First-principles data

HSE06//r2SCAN+rVV10 gives a single Fe adatom on monolayer WS₂ (remark: the same calculation in r2SCAN+rVV10 missed its lab check on barriers; assumes that the spin changes freely along the path) a hopping diffusion barrier in the easiest direction of 0.588 eV.